VMoS3Se (P3m1, trigonal), constrained to the TaMoS3Se lattice | PBE+D3(BJ) | mean NN distance 2.412 Å | avg. NN distance at the V site (6 neighbors) 2.425 Å
LaMn2Ge2 (I4/mmm), +3.38% shear strain between [001] and [100] | GGA-PBE | mean NN distance 2.577 Å | minimum first-shell distance around La 3.168 Å | maximum distance from La to its first-shell neighbors 3.514 Å
vanadium titanium aluminum carbide (V3Ti3Al2C4) (P3m1, trigonal), [0001]–[1-100] shear strain: +2.25% | GGA-PBE | mean NN distance 2.171 Å | minimum first-shell distance around Al 2.719 Å | maximum distance from Al to its first-shell neighbors 3.008 Å
Sb2Se2Te (R-3m, rhombohedral), constrained to the Ga2Se2Te lattice | r2SCAN+D3(BJ) | mean NN distance 2.771 Å | avg. NN distance at the Sb site (3 neighbors) 2.712 Å
LiAgGa2S4 (I-42m), +2.4% biaxial strain in the (001) plane, other dimensions held | GGA-PBEsol | mean NN distance 2.361 Å | minimum first-shell distance around Ga 2.321 Å | maximum distance from Ga to its first-shell neighbors 2.321 Å
BiPd intermetallic (Cmc21, orthorhombic), uniaxially strained by +1.5% along [100], zero transverse strain | GGA-PBE | mean NN distance 2.912 Å | minimum first-shell distance around Bi 2.889 Å | maximum distance from Bi to its first-shell neighbors 3.293 Å
Sn5S3Se7 (Cm, monoclinic), [010]–[100] shear strain: +4.5% | PBE+D3(BJ) | mean NN distance 2.650 Å | minimum first-shell distance around Se 2.687 Å | maximum distance from Se to its first-shell neighbors 2.758 Å
calcium magnesium lead germanide (Ca2MgPbGe2) (P-4m2, tetragonal), +2.4% biaxial (110) strain at constant perpendicular cell length | GGA-PBE | mean NN distance 3.085 Å | minimum first-shell distance around Ca 3.117 Å | maximum distance from Ca to its first-shell neighbors 3.654 Å
RhPd2 intermetallic (C2/m, monoclinic), uniaxially strained by -2.25% along [100], zero transverse strain | GGA-PBE | mean NN distance 2.686 Å | minimum first-shell distance around Rh 2.649 Å | maximum distance from Rh to its first-shell neighbors 2.777 Å
ZnGeN2 (P-6m2, hexagonal), constrained to the ZnSiN2 lattice | GGA-PBEsol | mean NN distance 1.916 Å | avg. NN distance at the Ge site (5 neighbors) 1.992 Å
hafnium zirconium oxide (Hf3ZrO8) (I-42m, tetragonal), +2.4% biaxial (100) strain at constant perpendicular cell length | GGA-PBE | mean NN distance 2.066 Å | minimum first-shell distance around O 2.053 Å | maximum distance from O to its first-shell neighbors 2.087 Å
copper gallium aluminum oxide (Cu2GaAlO4) (P-3m1, trigonal), uniaxially strained by +2% along [0001], zero transverse strain | GGA-PBEsol | mean NN distance 1.903 Å | minimum first-shell distance around O 1.881 Å | maximum distance from O to its first-shell neighbors 1.987 Å